formula & symmetry & case & functional & remark & result \\
\hline
diamond cubic silicon & Fd$\bar{3}$m, #227 & $\mathrm{H_{i}}$–$\mathrm{Zn_{Si}}$ pair, charge 0, C1 but nearly Cs symmetry & HSE06 at r2SCAN's lattice & - & bond length H-Si (at the defect, 64-site cell, one k-point) 1.495 Å \\
a-Al$_2$O$_3$ (7.2 OH/nm²) & - & tricarbonyl(cycloheptatriene)molybdenum adsorbed, 1.11 nm² cell & transition-state theory on ωB97M-V//r2SCAN+rVV10 & not checked against measurements; one patch of a glass that a learned potential made; the slab has a lower form & Arrhenius activation energy of molecular desorption (250 °C) 1.06 eV; log10 of the rate constant of molecular desorption in s⁻¹ (150 °C) 6.3; log10 of the rate constant of molecular desorption in s⁻¹ (250 °C) 8.7; log10 of the rate constant of molecular desorption in s⁻¹ (350 °C) 10.3; log10 of the rate constant of molecular desorption in s⁻¹ (450 °C) 11.5 \\
In on S's site in free-standing monolayer 2H-MoS2 & - & - & hybrid DFT (HSE06) & such sites, shapes and spins missed their lab check & net spin moment (charge -1) 2 μB; distance from the In atom to its nearest neighbour, Mo (charge -1) 3.32 Å; Bader charge of the In atom (charge -1) 0.50 e \\
β-silicon nitride & P6$_3$/m, #176 & $\mathrm{Zr_{Si}}$, charge -1, spin 1/2, about Cs symmetry, nucleus: Si with 4 N at 1.67 to 1.76 Å, 2.93 Å from the atom with the most spin, mean of 2 alike & r2SCAN on HSE06 geometries & the isotropic part lacks core polarization & isotropic ²⁹Si hyperfine coupling a -2.04 MHz; axial ²⁹Si hyperfine coupling b (A∥ = a + 2b) -4.35 MHz \\
a-Si$_2$N$_2$O with mixed termination (1.7 NH$_2$ + 3.4 OH + 3.4 NH per nm²) & - & Si2H6 adsorbed, 1.18 nm² cell, gas at 10 Pa & transition-state theory on optB88-vdW//r2SCAN+rVV10 & not checked against measurements; one patch of a glass that a learned potential made; the slab has a lower form & log10 of the equilibrium fractional coverage by the intact molecule, ignoring reactions (250 °C) -6.8 \\
electron-induced heterolytic cleavage CH$_3$CHF → CH$_3$CH⁺ + F⁻ with isomerization of the cation in the gas phase & - & parent molecule: 1-fluoroethyl radical & CCSD(T)//ωB97X-D3(BJ) & not checked against measurements & thermochemical threshold energy at 0 K 9.20 eV \\
h-boron nitride & - & $\mathrm{Al_{i}}$ & DD-RSH-CAM & a lower state may be missing; this method missed its lab check & transition level above valence band (+3/+1) 2.39 eV; transition level below conduction band (+3/+1) 4.34 eV; transition level above valence band (+1/0) 4.89 eV; transition level below conduction band (+1/0) 1.84 eV; transition level above valence band (0/-1) 5.25 eV; transition level below conduction band (0/-1) 1.48 eV \\
tetragonal (P42/nmc) HfO$_2$ doped with 18.8 at.% Ti (cation basis) & - & stress-free, one quasi-random Hf26Ti6O64 cell & DFT (PBEsol) & the same calculation in r2SCAN+rVV10 missed its lab check; the tetragonal cell is distorted, and is tetragonal only on average; the cell is held, and may deform if free & mean static permittivity (at fixed strain) 39.5; lowest principal static permittivity (at fixed strain) 20.2; middle principal static permittivity (at fixed strain) 34.9; highest principal static permittivity (at fixed strain) 63.4 \\
amorphous mixed oxide of indium, gallium and zinc in the atomic proportions 3:1:1 & - & O atom (bonded to 2 In and 1 Ga; to 3 In and 1 Ga without the defect; 2.33 Å from the defect) at an O vacancy (charge 0; the missing O was bonded to 2 In and 1 Ga; nearest metals Ga at 1.6 Å, In at 1.9 Å, In at 2.6 Å, In at 3.5 Å and In at 3.7 Å) & DFT (r2SCAN) & not checked against measurements; a learned potential made the glass; it may ionize in a larger cell; with the core hole its sign may differ & initial-state O 1s binding-energy shift (relative to its element's mean in the defect-free film) 0.70 eV; initial-state O 1s binding-energy shift (relative to the same atom without the defect) 0.28 eV \\
reaction cyclo[C(CH2CH3)CH(O)CHCHCHCH]* → PhEt* + O* on Ru(10-11) & - & PhEt: ethylbenzene & optB88-vdW//rev-vdW-DF2 & not checked against measurements & reaction energy (each species adsorbed separately) -1.20 eV \\
third transition state in the aqueous oxidation of the In-As bond of In(OH)2(H2O)-AsH2 (a cluster model of InAs) by H2O2 & - & 3 further explicit waters, etchant at 1 mol/L, multistep oxidation; at this point: In-As breaks & ωB97M-V/SMD//B3LYP-D4 & - & In-As Wiberg bond order (bond to the leaving group) 0.14; intrinsic atomic orbital charge on the central In 1.60 e; intrinsic atomic orbital charge on the leaving As 0.62 e \\
TiO$_2$ glass & - & reaction Ti-O + HF → Ti-F + H-O of one molecule with one Ti-O bond, at one 1.88 Å bond picked for a low transition state, with the attacked Ti bonded to 6 O, and the leaving O to 3 Ti at angles of 94° and 131° to the bond & PBE0-D3(BJ) on r2SCAN+rVV10 geometries & not checked against measurements; a learned potential made the glass; the search is unsure in glasses with a metal & energy of the molecule beside the bond before it reacts (relative to the free gas and the empty glass) -0.26 eV \\